First-principles data

r²SCAN+rVV10 run on AgCd2GaSe4 (I-42m) finished: u_rms of Ag along c at 298 K = 0.194 Å, rms vibrational amplitude of silver in a direction perpendicular to c at 298 K = 0.181 Å, u_rms of Cd along c at 298 K = 0.150 Å, rms vibrational amplitude of cadmium in a direction perpendicular to c at 298 K = 0.147 Å, u_rms of Ga along c at 298 K = 0.113 Å, rms vibrational amplitude of gallium in a direction perpendicular to c at 298 K = 0.118 Å
r²SCAN run on barium metatantalate (Pbam, orthorhombic) finished: root-mean-square displacement of barium atoms along a at 298 K = 0.090 Å, root-mean-square displacement of barium atoms along b at 298 K = 0.147 Å, u_rms of Ba along c at 298 K = 0.070 Å, root-mean-square displacement of tantalum atoms along a at 298 K = 0.059 Å, root-mean-square displacement of tantalum atoms along b at 298 K = 0.060 Å, u_rms of Ta along c at 298 K = 0.058 Å